First-principles data

Co3 K2 S4 (space group Fmmm, no. 69) / r²SCAN / magnitude of e²qQ/h at the S site: 7.21 MHz / position of the highest-frequency peak in the sulfur NQR spectrum: 3.61 MHz